{"compound": "m-HfO2", "system": "tungsten–silicon complex (W_Hf–Si_Hf), charge 0, spin 1, about C1 symmetry, nucleus: W with 7 O at 2.03 to 2.36 Å, part of the defect and with the most spin", "method": "r²SCAN on HSE06 geometries", "remark": "transition-metal guests' couplings missed their lab check; the orbital term is left out, and may be large; the isotropic part lacks core polarization; in a test radical the isotropic part was over 25% off the all-electron value", "anisotropic ¹⁸³W hyperfine coupling constant b (A∥ = a + 2b) [MHz]": 11.1}
{"compound": "tetragonal AlInP2", "space_group": "P-4m2", "system": "cobalt substituting for aluminum (Co_Al)", "method": "r²SCAN", "unpaired-spin count for q = +1": 1, "unpaired-spin count for q = -1": 3, "unpaired-spin count for q = -2": 2, "m_loc(Co), q = +1, PAW-sphere projection [μB]": 0.98, "m_loc(Co), q = -1, PAW-sphere projection [μB]": 2.24, "m_loc(Co), q = -2, PAW-sphere projection [μB]": 1.72}
{"compound": "alpha-GaN", "system": "ruthenium substituting for gallium (Ru_Ga), defect charge -1, total spin 2, approximate point group Cs", "method": "HSE06", "remark": "the ground state is unsure", "total gallium spin population [electrons]": 0.18, "total nitrogen spin population [electrons]": 0.76, "total ruthenium spin population [electrons]": 3.05}
{"compound": "V3Si (amorphous)", "system": "quenched melt, initial moments set parallel", "method": "LDA on PBEsol geometries", "remark": "a learned potential made the glass", "electronic density of states at the Fermi energy [states/(eV atom)]": 0.91, "energy above the Pm-3n crystal [eV/atom]": 0.267}
{"compound": "the first intermediate in the aqueous cleavage of the B-O bond of B(OH)2-OSi(OH)3 (a cluster model of borosilicate glass) by OH⁻", "system": "2 further explicit waters, etchant at 1 mol/L, associative path; at this point: adduct", "method": "B3LYP-D4/C-PCM", "distance between the central B and the leaving O [Å]": 1.431}
{"compound": "an As vacancy near the interface of Al2O3 on As-terminated In0.5Ga0.5As(001)", "system": "1.1 Å into the In0.5Ga0.5As from interface 1, the upper As-terminated (001) face of In0.5Ga0.5As against Al2O3, at a site bonded to 1 Al + 1 Ga + 1 In", "method": "HISS", "remark": "one site in one model; a metastable level in HSE06; not converged with the cell's size; the same calculation in HSE06 missed its lab check", "(+3/+2) charge transition level above the VBM of In0.5Ga0.5As [eV]": 0.67, "(+2/+1) charge transition level above the VBM of In0.5Ga0.5As [eV]": 0.11}
{"compound": "w-AlN", "system": "technetium substituting for aluminum (Tc_Al), M_tot = 2 μ_B at q = +2, M_tot = 1 μ_B at q = +1", "method": "DD-r²SCAN", "(2+/1+) double donor level above the valence band [eV]": 2.38, "(2+/1+) double donor level below the conduction band [eV]": 4.27}
{"compound": "alpha-Al2O3", "space_group": "R-3c", "system": "vanadium substituting for aluminum, charge 0, spin 1, about C3 symmetry, nucleus: V with 6 O at 1.94 to 2.03 Å, part of the defect and with the most spin", "method": "HSE06", "remark": "transition-metal guests' couplings missed their lab check; the orbital term is left out, and may be large", "principal ⁵¹V hyperfine coupling constant of smallest magnitude [MHz]": -92.9, "A(⁵¹V) principal value (second largest in magnitude) [MHz]": -92.9, "largest-magnitude principal value of the ⁵¹V hyperfine tensor [MHz]": -197, "core-polarization contribution to the isotropic ⁵¹V hyperfine coupling constant [MHz]": -234}
{"compound": "interstitial O near the interface of SiO2 with the polar 4H-SiC faces, (0001) and (000-1)", "system": "3.1 Å into the amorphous SiO2 from interface 1, the Si face, (0001), of 4H-SiC against SiO2, bonded to 1 O + 1 Si at charge 0, bonded to 2 Si at charge -2", "method": "HSE06", "remark": "one site in one model; a metastable level; this method missed its lab check", "Et − Ev (-1/-2), a-SiO2 [eV]": 3.45, "depth of the (-1/-2) defect level below the conduction band edge of amorphous SiO2 [eV]": 4.02}
{"compound": "B diffusion along the Σ13 (510)[001] symmetric tilt grain boundary in bcc Mo", "method": "r²SCAN", "remark": "this method missed its lab check", "activation enthalpy of diffusion in the [001] direction, including any defect formation enthalpy [eV]": 2.80, "activation enthalpy of diffusion in the [1-50] direction, including any defect formation enthalpy [eV]": 3.85, "change in diffusion activation energy from bulk to boundary (direction of lowest activation energy) [eV]": 1.52, "lowest grain-boundary diffusion activation energy relative to bulk, including the segregation energy [eV]": -2.44}
{"compound": "gaseous HfHCl3", "system": "name: trichlorohydridohafnium", "method": "G0W0@ωB97X-D3(BJ)//ωB97X-D3(BJ)", "remark": "not checked against measurements", "vertical ionization energy from occupied level 1 (counted from the HOMO, degenerate levels as one) [eV]": 11.7, "vertical ionization energy from occupied level 2 (counted from the HOMO, degenerate levels as one) [eV]": 12.2, "vertical ionization energy from occupied level 3 (counted from the HOMO, degenerate levels as one) [eV]": 12.6, "vertical ionization energy from occupied level 4 (counted from the HOMO, degenerate levels as one) [eV]": 13.0, "vertical ionization energy from occupied level 5 (counted from the HOMO, degenerate levels as one) [eV]": 13.6, "vertical ionization energy from occupied level 6 (counted from the HOMO, degenerate levels as one) [eV]": 14.3}
{"compound": "HfO2/SiO2 on Si0.75Ge0.25(001) pseudomorphically strained to Si", "system": "O atom (bonded to 2 Si at 1.65 to 1.67 Å with an angle of 138°; 2.4 Å from the defect's centre; 0.1 Å into the Si0.75Ge0.25 from the Si0.75Ge0.25/SiO2 interface at the channel's upper face) at a Si dangling bond (backed by one Ge, one O and one Si) with added Br (charge 0; 0.2 Å into the Si0.75Ge0.25 from the Si0.75Ge0.25/SiO2 interface at the channel's upper face) in a stack", "method": "HSE06 ΔSCF", "remark": "atoms' shifts narrowly missed their lab check; one small model of the interface; the alloy is an ordered stand-in", "ΔEB(O 1s) relative to the same atom in the defect-free system [eV]": 0.17}
{"compound": "Pd on Ta's site in amorphous Ir45Ta55", "system": "mean over sites", "method": "r²SCAN", "remark": "a learned potential made the glass", "net Bader charge of Pd [e]": -0.78, "Bader volume of Pd [Å³]": 16.2, "Pd magmom [μB]": 0, "nearest-neighbour distance from Pd [Å]": 2.64}
{"compound": "beta-Ga2O3", "system": "vacancy–hafnium complex (V_Ga–Hf_Ga), Ga sites with 4 O ligands, mean bond length 1.84 Å, and 4 O ligands, mean bond length 1.84 Å, net spin moment 1 μB when the charge is -1 and 0 μB when it is -2, metastable geometry at charge -2", "method": "HISS + one-dimensional multiphonon theory with HSE06 coupling", "remark": "it has rearranged away from the named sites; one charge is never the lowest (negative U); such values missed their lab check badly, and real capture can be far faster", "direct non-radiative multiphonon capture cross-section for electrons at room temperature, defect initially in charge state -1 [cm²]": 5.1e-20}
{"compound": "first intermediate in the aqueous cleavage of the Ta-N bond of TaO(OH)2-NHTaO(OH)2 (a cluster model of the oxidised surface of a nitride of Ta) by HF2⁻", "system": "3 further explicit waters, etchant at 1 mol/L, a path on which the metal first binds the new group; at this point: with the bond whole and a new group other than water on the metal", "method": "ωB97M-V/SMD//B3LYP-D4", "Wiberg bond order between the central Ta and the leaving N": 0.44, "IAO partial charge of the central Ta [e]": 2.00, "intrinsic atomic orbital (IAO) charge of the departing nitrogen [e]": -0.96, "Wiberg bond index of the newly formed Ta–F bond": 0.54}
{"compound": "the gas-phase protolysis Ir(OH)2F4 + H2O → Ir(OH)3F3 + HF", "method": "ωB97M-V//ωB97X-D3(BJ)", "transmission coefficient κ (Eckart tunneling, highest TS, 100 °C)": 1, "transmission coefficient κ (Eckart tunneling, highest TS, 200 °C)": 1, "transmission coefficient κ (Eckart tunneling, highest TS, 300 °C)": 1, "transmission coefficient κ (Eckart tunneling, highest TS, 400 °C)": 1}
{"compound": "amorphous Ga-Zn-O with Ga:Zn = 1:1", "system": "Zn atom (bonded to 4 O; 3.48 Å from the defect) at interstitial H (charge -1; as a hydroxyl; nearest metals Ga at 2.5 Å, Zn at 2.6 Å, Zn at 2.8 Å, Zn at 2.8 Å and Ga at 3.1 Å)", "method": "r²SCAN", "remark": "not checked against measurements; a learned potential made the glass; metals trap two of the electrons; includes a lasting rearrangement of the glass; without the cell's charged background, about 0.2 eV higher per unit of positive charge; with the core hole its sign may differ", "initial-state Zn 1s binding energy relative to the average for zinc in the defect-free film [eV]": 0.72, "change in the atom's initial-state Zn 1s binding energy on introducing the defect [eV]": 0.42}
{"compound": "α-cristobalite SiO2(101) with 4.9 single silanols per nm²", "system": "band of the O-H stretch of weakly hydrogen-bonded OH bonded to Si (the lower in wavenumber of 2 such; one mode per cell) at the reacting site after the step O-H* + BCl3 → O-BCl2* + HCl, 1.6 nm² cell", "method": "r²SCAN+rVV10", "remark": "such values missed their lab check in r2SCAN+rVV10; the product may have lower forms", "harmonic vibrational wavenumber ν̃ [cm^-1]": 3689, "harmonic frequency with H replaced by D [cm^-1]": 2688}
{"compound": "gas-phase dissociative ionization e⁻ + SeMe(NiPr2) → Se(NiPr2)⁺ + CH3 + 2 e⁻", "method": "r²SCAN-D4//ωB97X-D3(BJ)", "remark": "not checked against measurements", "thermochemical threshold at 0 K [eV]": 9.16}
{"compound": "a-In–Ga–Zn–O with cation ratio In:Ga:Zn = 1:3:6", "system": "In atom (bonded to 5 O; 2.97 Å from the defect) at interstitial H (charge +1; as a hydroxyl; nearest metals Ga at 2.5 Å, Zn at 2.6 Å, In at 3.0 Å, Zn at 3.0 Å and Zn at 3.1 Å)", "method": "HSE06 on r²SCAN geometries", "remark": "such values missed their lab check, which had only other elements; a learned potential made the glass", "¹¹⁵In C_Q [MHz]": 486}
{"compound": "isolated Mn adatom on W(110) under 1.5% biaxial compressive strain", "method": "PBEsol", "remark": "not checked against measurements", "lowest hopping diffusion barrier [eV]": 0.417}
{"compound": "amorphous In-Ga oxide (In:Ga = 3:1)", "system": "defect-free", "method": "HSE06 on r²SCAN geometries", "remark": "such values missed their lab check, which had only other elements; a learned potential made the glass", "ensemble average of the mean ¹¹⁵In C_Q magnitude over 8 quenched structures [MHz]": 214, "minimum over 8 quenched structures of the average absolute quadrupolar coupling C_Q for ¹¹⁵In [MHz]": 201, "site-averaged absolute QCC (C_Q) of In-115, maximum among 8 quenched structures [MHz]": 231, "1σ scatter of the mean quadrupole coupling constant magnitude C_Q of ¹¹⁵In over 8 quenched samples [MHz]": 12}
{"compound": "rutile O2Sn", "space_group": "P42/mnm", "system": "zinc substituting for tin (Zn_Sn), charge -1, spin 1/2, about Cs symmetry, nucleus: Sn with 6 O at 2.06 to 2.07 Å, 4.8 Å from the atom with the most spin, mean of 2 alike", "method": "r²SCAN on HSE06 geometries", "site spin magnetisation (Voronoi-cell integration) [electrons]": 0.000}
{"compound": "one Mo adatom at the A step of Ti(0001), the step with a square microfacet", "method": "r²SCAN+rVV10", "remark": "this method missed its lab check on barriers; the adatom is metastable, as it's lower once it enters or rearranges the surface; it may sink or react before it hops", "energy barrier for hops parallel to the step, at its lower edge [eV]": 0.691, "hopping barrier for interlayer transport down the step, measured from the upper-edge site [eV]": 1.574, "exchange barrier for interlayer transport down the step, measured from the upper-edge site [eV]": 0.023}
{"compound": "HfO4Zr", "space_group": "Pc", "system": "yttrium–tantalum complex (Y_Zr–Ta_Hf), polar orthorhombic phase, Hf and Zr in alternate (001) planes, charge -1, spin 1/2, about C1 symmetry, nucleus: Ta with 7 O at 1.95 to 2.29 Å, part of the defect and with the most spin", "method": "PBEsol on HSE06 geometries", "site spin magnetisation (Voronoi-cell integration) [electrons]": 0.542}
{"compound": "h-BN", "space_group": "P63/mmc", "system": "carbon–carbon complex (C_N–C_B), at the measured lattice, charge +1, spin 1/2, about C2v symmetry, nucleus: B with 2 N at 1.43 Å and 1 C at 1.54 Å, 1.54 Å from the atom with the most spin, mean of 2 alike", "method": "r²SCAN on HSE06 geometries", "remark": "in a test radical the isotropic part was over 25% off the all-electron value", "¹¹B isotropic HFCC [MHz]": -19.7, "b(¹¹B) (A∥ = a + 2b) [MHz]": 1.15}
{"compound": "polar Pca2₁ phase of HfO2 doped with N on 3.12% of anion sites and compensated by vacancies on 1.56% of O sites", "system": "(001) film, biaxial misfit strain -2%, Hf32O61N2 computational cell, one domain, axis 1 longest, P defined relative to fluorite and pointing along axis 3", "method": "LDA", "remark": "not checked against measurements", "second-order elastic constant C44 [GPa]": 92, "second-order elastic constant C55 [GPa]": 105, "second-order elastic constant C66 [GPa]": 147}
{"compound": "orthorhombic Ru2Si", "space_group": "Pnma", "system": "free-standing wire, 0.61 nm across and running along [010],, wire stoichiometry Ru6Si3, 9 atoms in the 1D unit cell", "method": "r²SCAN", "remark": "magnetic here, unlike the bulk, perhaps spuriously; a lower magnetic state may have been missed", "largest local magnetic moment on any atom [μB]": 1.60, "lowest site magnetic moment (largest moment taken as positive) [μB]": -0.03, "sum of local magnetic moments per 9-atom cell [μB]": 4.44}
{"compound": "RhAl", "space_group": "Pm-3m", "system": "interstitial Ar, most stable site, Ar next to 2 Al and 4 Rh", "method": "r²SCAN", "Ar Bader charge [e]": -0.46, "Ar Bader volume [Å³]": 13.2}
{"compound": "the reaction CH2NH* → CH2N* + H* on Al-terminated NiAl(100)", "method": "harmonic transition-state theory on optB88-vdW//rev-vdW-DF2", "remark": "the same calculation in rev-vdW-DF2 missed its lab check on barriers", "log₁₀ of the forward rate constant kf (s⁻¹) at 200 °C": -3.9, "log₁₀ of the forward rate constant kf (s⁻¹) at 300 °C": -0.8, "log₁₀ of the forward rate constant kf (s⁻¹) at 400 °C": 1.3, "log10 of the site-normalized backward rate constant in s⁻¹ at unit coverages, 300 °C": -0.1, "log10 of the reactive sticking probability at 300 °C": 0.0}
{"compound": "gaseous ZnEt(NMe2)", "system": "name: (dimethylamido)(ethyl)zinc", "method": "G0W0@ωB97X-D3(BJ)//ωB97X-D3(BJ)", "vertical ionization energy from occupied level 1 (counted from the HOMO, degenerate levels as one) [eV]": 7.8}
{"compound": "gaseous YbC10H12N in the saturated vapor over solid Yb2(C5H5)4(NH2)2", "system": "molecular crystal, space group I222", "method": "PBE0-D4//rev-vdW-DF2", "remark": "the same calculation in rev-vdW-DF2 missed its lab check on differences between like compounds; melting and decomposition are ignored; this method overstates metal-organics' vapor pressures, on average over tenfold", "mole fraction at the temperature giving a vapor pressure of 1 Torr": 9.4e-08}